- Fe5Tl (P4/mmm): r2SCAN meta-GGA N(E) within ~0.2 eV of E_F 0.604 states/eV per atom, spin polarisation in the vicinity of the Fermi level -49.69 %, maximum spin magnetic moment on a single atom 2.837 μB
- Lu4Co2NiZn (R-3m): DFT (PBEsol) N(E) within ~0.2 eV of E_F 0.693 states/eV per atom, Hill-averaged shear modulus G_H 47.34 GPa, Hill Young's modulus E_H 123.2 GPa, C11 165.8 GPa, C12 74.38 GPa, C13 71.01 GPa
- Mn5CuGe2 (Amm2): DFT (PBEsol) N(E) within ~0.2 eV of E_F 0.814 states/eV per atom, spin polarisation in the vicinity of the Fermi level 29.66 %, maximum spin magnetic moment on a single atom 1.930 μB
- SrBa3Au4 (P3m1): DFT-LDA N(E) within ~0.2 eV of E_F 0.629 states/eV per atom
- cadmium selenide (CdSe) (P6_3/mmc): LDA+SOC N(E) within ~0.2 eV of E_F 0.083 states/eV per atom
- Hf2FeCd (P4/mmm): PBEsol+SOC N(E) within ~0.2 eV of E_F 1.016 states/eV per atom
- Ba2TiSTe2Se (Immm), on the lattice of Ba2ZrSTe2Se: MS-PBEl N(E) within ~0.2 eV of E_F 0.172 states/eV per atom
- Sc2SiSe (R-3m): HSE06 hybrid DFT N(E) within ~0.2 eV of E_F 0.137 states/eV per atom
- Pd4InGa5 (Cm), +4.5% shear strain between [010] and [100]: vdW-DF N(E) within ~0.2 eV of E_F 0.286 states/eV per atom
- PtCo2Pd (P3m1): rMS-RPBEl N(E) within ~0.2 eV of E_F 0.787 states/eV per atom, mean magnitude of the group velocity on the Fermi surface 4.003 10⁵ m/s, spin polarisation in the vicinity of the Fermi level -53.93 %, maximum spin magnetic moment on a single atom 1.998 μB
- Pt3Ga2 (P-3m1): OFR2 N(E) within ~0.2 eV of E_F 0.427 states/eV per atom
- ReSSe (R3m): r2SCAN+rVV10 (remark: doubtful: it relaxed to a cell whose proportions differ from the given one's by over 8%) N(E) within ~0.2 eV of E_F 0.869 states/eV per atom, mean magnitude of the group velocity on the Fermi surface 1.944 10⁵ m/s
- strontium superoxide (SrO4) (C2/c): OFR2 (remark: doubtful: the average over energy may be far from the value at the Fermi level itself, and can even change the other way) N(E) within ~0.2 eV of E_F 1.067 states/eV per atom
- ScCuO3 (R-3c): r2SCAN meta-GGA N(E) within ~0.2 eV of E_F 0.240 states/eV per atom
- Cr3Ge (Fm-3m), +0.5% biaxial strain in the (111) plane: DFT-LDA N(E) within ~0.2 eV of E_F 1.041 states/eV per atom, mean magnitude of the group velocity on the Fermi surface 2.790 10⁵ m/s, maximum spin magnetic moment on a single atom 0.000 μB, spin polarisation in the vicinity of the Fermi level -66.77 %
- Cu2HgSnSeS2Te (Cm): DFT-LDA N(E) within ~0.2 eV of E_F 0.098 states/eV per atom